Formula  Space group  Functional  Bulk modulus B$_0$ [GPa]  experimental value
Cu2Cd3(PO4)4  P1  r2SCAN+U  58  -
Ge$_2$MoO$_5$  P2$_1$/c, #14  r2SCAN+rVV10  21  -
MnP-type IrSi  Pnma, #62  GGA-PBEsol  233  -
wulfenite (PbMoO$_4$)  -  r2SCAN+rVV10  80  bulk modulus 70.71 GPa (298 K, adiabatic, Hill average from single-crystal elastic constants, ultrasonic pulse)
NaMg2F5  Cmcm  r²SCAN  71  -
MgCo$_2$Mn$_2$O$_8$  Imm2, #44  r2SCAN+U  160  -
Hf$_4$TaN$_4$  I4/m, #87  r2SCAN+rVV10  268  -
La$_2$Ce$_2$O$_7$  Fd$\bar{3}$m, #227  r2SCAN+rVV10  144  -
ScVP  Pnma, #62  r²SCAN  137  -
Zn$_2$Mo$_3$O$_8$  P6$_3$mc, #186  r2SCAN+U  191  -
HoMnAl  Imma, #74  r²SCAN  72  -
δ′-Ti$_2$N  -  r²SCAN  193  -